When a Si dangling bond (backed by three O) with added F near the interface of SiO2 on Si(110) (distance from interface 2 into the amorphous SiO2: 4.3 Å) is calculated with HISS (remark: one site in one model; shallow levels aren't counted; a lower structure may be missing), the stable charge state throughout the Si band gap is 0.00 e. When a Si dangling bond (backed by two N and one O) with P in place of the Si near the interface of Si4O5N2 on Si(001) (distance from interface 1 into the amorphous Si4O5N2: 1.9 Å) is calculated with HSE06 (remark: one site in one model; shallow levels aren't counted), the stable charge state throughout the Si band gap is 0.00 e.